{"formula": "MoRu", "sg": "Pm-3m", "xc": "v2-sregTM", "remark": "doubtful", "mean density of states in a window of roughly ±0.2 eV centred on EF [states/eV per atom]": 1.538, "degree of spin polarisation around EF [%]": 25.82, "highest spin magnetic moment among all atomic sites [μ_B]": 0.500}
{"formula": "InTi₂S", "sg": "R3m", "xc": "HSE06", "mean density of states in a window of roughly ±0.2 eV centred on EF [states/eV per atom]": 0.551, "mean Fermi speed [10⁵ m/s]": 3.541}
{"formula": "Ga₂TiIn", "sg": "P4/mmm", "xc": "MS-B86bl", "mean density of states in a window of roughly ±0.2 eV centred on EF [states/eV per atom]": 0.573, "mean Fermi speed [10⁵ m/s]": 5.422}
{"formula": "MoSi2-type AlAu₂", "sg": "I4/mmm", "case": "uniaxially strained by +1.6% along [110]", "xc": "r2SCAN", "mean density of states in a window of roughly ±0.2 eV centred on EF [states/eV per atom]": 0.231, "mean Fermi speed [10⁵ m/s]": 12.15, "E_strain [meV/atom]": 1.392, "longitudinal stress in uniaxial tension (+) or compression (−) [GPa]": 1.581}
{"formula": "CuPtLa₂", "sg": "Amm2", "xc": "HSE06", "mean density of states in a window of roughly ±0.2 eV centred on EF [states/eV per atom]": 0.745, "mean Fermi speed [10⁵ m/s]": 4.236}
{"formula": "GePb₃C₃Sn", "sg": "R3m", "xc": "OFR2", "mean density of states in a window of roughly ±0.2 eV centred on EF [states/eV per atom]": 0.401}
{"formula": "YMg₅", "sg": "P4/mmm", "xc": "optB88-vdW", "mean density of states in a window of roughly ±0.2 eV centred on EF [states/eV per atom]": 0.615}
{"formula": "Bi₂ZnCuY₂O₂", "sg": "P4̄m2", "xc": "r2SCAN", "mean density of states in a window of roughly ±0.2 eV centred on EF [states/eV per atom]": 0.142}